## bare Si(100), with buckled dimers (p(2×2)), O atom (bonded to H and C) of intact adsorbed acetic acid, coverage 0.85 per nm²
r2SCAN on r2SCAN+rVV10 geometries results
ground-state q_Bader(O): -1.19 e
final-state partial charge on O from Bader analysis, including the charge of the core hole: -0.77 e
number of electrons gained by the adsorbate on core-hole formation from Bader analysis, which overestimates the charge transfer: 0.38

## bare W(110) slab, one impact of a neutral 25 eV H atom, normal incidence, aimed 0.1 Å from the topmost W atom, impact parameters 0.10 Å to top-layer W and 1.48 Å to W lying 2.1 Å below the top, slab temperature 0 K, depth measured from the topmost host atom (negative above it)
r2SCAN molecular dynamics results
remark: one trajectory, not a mean; leaves out the loss to the electrons, which may be larger
projectile depth d(t = 5.3 fs): -1.79 Å
projectile depth d(t = 6.1 fs): -2.39 Å

## dissociation of adsorbed IrH(PF3)4 into adsorbed Ir(PF3)4 and H on Ir(111)
RPBE//rev-vdW-DF2 results
remark: no saddle, as the path falls straight to the products; further bonds break past the saddle; the reactant is unbound in this method, so this means little
barrier along the proposed path, relative to the adsorbed reactant: 0.97 eV

## acetylacetone (enol) adsorbed on bare Ru(0001), molecular adsorption, coverage 0.99 nm⁻²
rev-vdW-DF2 results
minimum C-Ru distance between adsorbate C and surface Ru: 2.18 Å

## product complex of the gas-phase ligand exchange Ni(CH2CHCH2)Cp + SiH3N(CH3)2 → Ni(N(CH3)2)Cp + SiH3CH2CHCH2, spin-zero state
ωB97X-D3(BJ) results
length of the Ni–C bond that is cleaved in the reaction: 2.03 Å
Ni-C MBO (bond broken on reaction): 1.17
length of the Si–N bond that is cleaved in the reaction: 2.42 Å
Si-N MBO (bond broken on reaction): 0.25
r(Ni–N) for the bond made in the reaction: 1.89 Å
Mayer bond index of the Ni-N bond that the reaction creates: 0.67

## gas-phase dissociative electron attachment e⁻ + InMe(NiPr2) → In(NiPr2)⁻ + CH3
PBE0-D3(BJ)//ωB97X-D3(BJ) results
remark: not checked against measurements
thermodynamic threshold (T = 0 K): 0.58 eV

## rutile TiO2 (space group P42/mnm), Ag on Ti's site, net spin 1 μB at charge 0 and 0 μB at charge -1, in a metastable form at charge 0
HISS + one-dimensional multiphonon theory with HSE06 coupling results
remark: the spin is unsure; depends on the cell's size; the host also self-traps holes; other routes probably dominate; such values missed their lab check badly, and real capture can be far faster
hole capture cross section by direct multiphonon emission at room temperature for the defect in charge state -1: 1e-18 cm²

## fragmentation of adsorbed SiCl2SiCl3 into SiCl3 and SiCl2 adspecies on Si-terminated TaSi2(10-12)
rev-vdW-DF2 results
remark: this method missed its lab check
transition-state energy relative to the adsorbed reactant: 0.56 eV

## gaseous OCH2CF3, name: 2,2,2-trifluoroethoxyl radical
binary-encounter-Bethe (BEB) theory on Hartree-Fock orbitals with an ωB97M-V threshold results
remark: not checked against measurements
σ_ion (total, electron impact, 100 eV): 7.40 Å²
σ_ion (total, electron impact, 200 eV): 6.83 Å²
σ_ion (total, electron impact, 500 eV): 4.52 Å²
σ_ion (total, electron impact, 1000 eV): 2.88 Å²

## added W atom in a-Zr41Si11N48, inserted into the largest voids, then relaxed, average over sites
DFT (r2SCAN) results
remark: not checked against measurements; a learned potential made the glass
formation energy with μ_W = E(bulk W): 1.75 eV

## amorphous indium gallium zinc oxide with an atomic ratio of In:Ga:Zn = 2:1:1, Zn atom (with a share of the trapped electrons; neighbours O at 1.88, 2.04 and 2.25 Å; nearest metal In at 2.86 Å; 1.59 Å from the defect) at an O vacancy (charge 0; the missing O was bonded to 2 In and 2 Zn; nearest metals Zn at 1.6 Å, In at 1.9 Å, In at 2.2 Å, Zn at 2.4 Å and In at 3.5 Å)
LAK ΔSCF on r2SCAN geometries results
remark: not checked against measurements; a learned potential made the glass
Zn 2p XPS binding energy shift vs. the mean over Zn atoms in the defect-free film: 0.46 eV

## Sc3Ni4Ge4 (space group Immm), r2SCAN structure, axes a < b < c
r2SCAN with spin–orbit coupling + Boltzmann transport with a constant mean free path results
remark: the same calculation in r2SCAN missed its lab check
apparent charge-carrier density from the modulus of the mean Hall constant at 295 K: 4.85 ×10²² cm⁻³
carrier Hall mobility normalised to a mean free path of 1 nm at 295 K: 0.555 cm²/(V s)

## aqueous cleavage of the B-O bond of B(OH)2-OPO(OH)2 (a cluster model of borophosphosilicate glass) by acid hydrolysis with H3O⁺, explicit solvation by 3 further H2O, 1 mol dm⁻³ etchant, by an associative mechanism
r2SCAN-D4/SMD//B3LYP-D4 results
remark: this method missed its lab check; the change with temperature is unreliable; probably too high, as the hydronium must stay beside the bond
log10 k (Eyring, per bond, k in s⁻¹, 80 °C, 1 M etchant): 5.5
log10 k (Eyring, per bond, k in s⁻¹, 160 °C, 1 M etchant): 4.8

## Hf0.5Zr0.5O2 with the monoclinic P21/c structure, Al acceptors on 6.25% of the cation sublattice, O-site vacancies (1.56%) providing charge compensation, epitaxially strained to the (111) plane of the polar phase at -1% biaxial strain, in its own lowest-energy orientation, single Hf15Zr15Al2O63 SQS
r2SCAN+rVV10 results
remark: the monoclinic phase is strongly distorted
crystal density: 7.722 g/cc
effective frequency of the polar phonons: 271 cm⁻¹

## gas-phase electron-impact dissociative ionization SnOF2 + e⁻ → F⁺ + SnOF + 2e⁻
PBE0-D3(BJ)//ωB97X-D3(BJ) results
remark: not checked against measurements
thermodynamic threshold (T = 0 K): 20.95 eV

## the reaction Al(MeCp)I* → AlI* + (MeCp)* on Al/Sc-terminated Al3Sc(111)
harmonic transition-state theory on rev-vdW-DF2 results
remark: this method missed its lab check on barriers; an adsorbate has partly split
base-10 logarithm of the forward reaction rate constant in s⁻¹ at 200 °C: 9.5
base-10 logarithm of the forward reaction rate constant in s⁻¹ at 300 °C: 9.9
base-10 logarithm of the forward reaction rate constant in s⁻¹ at 400 °C: 10.2